* MnRhNiSn (space group F4̄3m, No. 216), (111) in-plane biaxial strain of +2%: revPBE net magnetic moment 1.1 μB per atom [observed: unstrained MnRhNiSn (L2_1 Heusler, Fm-3m): saturation moment per atom 1.01 μB]
* SrCa3Cr4O12 (space group Pm): PBE+U net magnetic moment 0.0 μB per atom